Computed values

Compound & Case & Method & Remark & log10 of the rate coefficient in 1/s at 200 °C & log10 of the rate coefficient in 1/s at 300 °C & log10 of the rate coefficient in 1/s at 400 °C \\
\hline
inward diffusion of O at the Si-terminated C49-TiSi2(021) surface & axes a < c < b, the most weakly bound atom of an adsorbed layer of 4.9 O atoms/nm² (4 per cell), with the others left on the surface, from its most stable site up to 2.37 Å deep to that 2.37 to 4.73 Å deep & BEEF-vdW + harmonic transition-state theory on rescaled rev-vdW-DF2 geometries and vibrations & not checked against measurements; the real surface would probably be partly covered by its own adatoms & -6.7 & -3.3 & -0.9 \\